Calculated properties

N2O adsorbed on a bare NiSi(010) slab, Pnma convention with the shortest lattice constant along b, coverage 0.89 per nm², reacted: split into N2 (on Ni) and O (on Si), 1 N-O bond opened | vdW-DF2 (remark: not checked against measurements; the thin slab distorts; the surface is metastable, as it has a lower form; other products may be lower) | energy change on reactive adsorption of the gas-phase molecule (negative if exothermic): -4.59 eV
polar orthorhombic (Pca21) HfO2 with In on 18.8% of the cation sites and compensating vacancies on 4.69% of the O sites, stress-free, one quasi-random Hf26In6O61 cell, single domain, axis 1 the long one and 3 along the polarization as counted from fluorite | hybrid DFT (HSE06) (remark: not checked against measurements; the polar phase is strongly distorted; functionals disagree widely) | piezoelectric modulus e33: 0.09 C/m2
single Na atom on suspended single-layer 1H-MoS2 with one V_S in the top face, at the saddle point for penetration through the sheet | r2SCAN+rVV10 | energy penalty for distorting the sheet: 6.13 eV
gaseous Hf(NMe2)(OH)2, name: (dimethylamido)dihydroxohafnium | ωB97M-V//ωB97X-D3(BJ) (remark: not checked against measurements) | VIE: 6.12 eV | IP_ad: 5.93 eV | vertical electron affinity: 0.19 eV | adiabatic electron affinity (AEA): 0.34 eV | vertical detachment energy of the anion: 0.81 eV